Simulation summary

1. a regular Ga-O bond near the interface of amorphous SiO2 on β-Ga2O3(-201), 0.0 Å into the β-Ga2O3 from interface 1, total charge 0, reaction: Ga-O + HF → Ga-F + H-O: RPBE (remark: one path at one site in one model; a route with other bond changes is lower; may include a change elsewhere in the stack; not checked against measurements) energy of the transition state with respect to the neutral site plus free HF 1.62 eV